Computed values

TiSi [Pnma], dissolved Ir, element-rich limits at μ$_i$ = μ$_i$(pure element) or where a vacancy formation energy reaches zero, other compounds neglected; optB86b-vdW on r2SCAN geometries (remark: the same calculation in r2SCAN missed its lab check); Q (V_Ti mechanism, equilibrium, Ti-rich, from the most stable site) 8.46 eV; Q (V_Ti mechanism, equilibrium, Si-rich, from the most stable site) 4.38 eV
amorphous indium-gallium oxide (1:1 In:Ga), In atom (neighbours O at 2.13, 2.17, 2.25 and 2.34 Å; nearest metal Ga at 3.32 Å; 3.38 Å from the defect) with the most spin in its sphere at an O vacancy holding one H (charge 0; as H on metal; the missing O was bonded to 1 In and 2 Ga; nearest metals In at 2.1 Å, Ga at 2.1 Å, Ga at 2.2 Å, Ga at 3.1 Å and In at 3.4 Å); HSE06 on r2SCAN geometries (remark: a learned potential made the glass; this form is never the stable one in HSE06); integrated s spin density within the atom's PAW sphere 0.218 electrons; p-orbital spin population in the atom's PAW sphere 0.083 electrons; d-orbital spin population in the atom's PAW sphere 0.003 electrons
β-Si$_3$N$_4$(0001) (NH$_2$: 6.0 nm⁻², NH: 6.0 nm⁻²), band of the antisymmetric N-C stretch of CH3 bonded to N (one mode per cell) at the reacting site after the step N-Hf(NH2)(NMe2)2* + NH3 → N-Hf(NH2)2(NMe2)* + HNMe2 (earlier: Hf(NMe2)4 binds at N-H and loses NMe2 as HNMe2, then NH3 replaces the grafted group's NMe2 with NH2, releasing HNMe2), cell area 1.5 nm²; r2SCAN+rVV10 (remark: the product may have lower forms); mean bond distance of the stretching bonds 1.447 Å; Cartesian force constant of the bonded pair projected onto the bond axis 20.3 eV/Å²
fluorinated (10$\bar{1}$0)-oriented wurtzite ZnO, fluorine areal density 11.9×10¹⁴ cm⁻², ligand transfer F* + PCl3 → Cl* + PFCl2, which hands Cl to a top Zn atom (originally bonded to 4 F and 1 O), 1.34 nm² surface cell; transition-state theory on HSE06-D3(BJ)//r2SCAN+rVV10 (remark: r2SCAN+rVV10 missed its lab check on barriers; a higher saddle may lie on the way; the barrier may be largely the molecule's release from another site; the surface is metastable, as it has a lower form); base-10 logarithm of the forward rate per unoccupied site in s⁻¹, from the gas at 1 Torr, 150 °C 0.3; base-10 logarithm of the forward rate per unoccupied site in s⁻¹, from the gas at 1 Torr, 250 °C 0.3; base-10 logarithm of the forward rate per unoccupied site in s⁻¹, from the gas at 1 Torr, 350 °C 0.4; base-10 logarithm of the forward rate constant in s⁻¹ at 150 °C, with the adsorbed state as the initial state 5.4; base-10 logarithm of the forward rate constant in s⁻¹ at 250 °C, with the adsorbed state as the initial state 6.7; base-10 logarithm of the forward rate constant in s⁻¹ at 350 °C, with the adsorbed state as the initial state 7.6